Computed values

When AgInSeS (I2_12_12_1) is calculated with PET-MAD-S 1.6+D3(BJ) (machine-learned potential), the cell volume per atom is 25.6 Å³ per atom.